Formula  Space group  Functional  Remark  ΔE relative to C2221 [meV atom⁻¹]
alpha-cristobalite SiO2  P41212  DFT (LDA)  -  -0.74
cubic perovskite BTO  -  LAK  doubtful: it includes the strain energy of another functional's geometry  5.92